Calculated properties

[PET-MAD-S 1.6 (machine-learned potential)] orthorhombic NbTa5IrPt (Pmm2), (100)-plane biaxial strain: +2%: atomic volume = 17.4 Å³/atom
[PBE] hexagonal ScTi6Nb (P-6m2) (remark: doubtful: it includes the strain energy of another functional's geometry): ΔHf = 0.07 eV/atom
[Tersoff (force field)] GeSi7 (R3m), -1.5% biaxial strain in the (0001) plane: E_strain = 6.146 meV per atom, half-trace of the in-plane stress tensor (compression negative) = -3.280 GPa
[PBE] monoclinic LuScTa2O8 (P2): average electron effective mass = 1.83 m_0
[mBJ] tetragonal ScAgTi2O6 (I-42m) (remark: doubtful): average electron effective mass = 1.72 m_0
[PBEsol] tetragonal VTaC2 (P4/mmm) (remark: without LO-TO splitting): highest Γ-point phonon frequency = 700 cm⁻¹
[LAK] monoclinic YGaAl2N4 (C2/m), [100] axis strained by +1%, remaining dimensions unchanged (remark: doubtful: it relaxed to a cell whose proportions differ from the given one's by over 8%): directionally averaged hole effective mass (harmonic mean) = 0.495 m_0, E_strain = 1.100 meV per atom, σ (uniaxial, tension positive) = 3.495 GPa
[PBEsol] orthorhombic MnOTe (Imm2): electronic density of states near the Fermi level (within about 0.4 eV) = 0.457 states/eV per atom, largest local magnetic moment (spin contribution) = 2.848 μ_B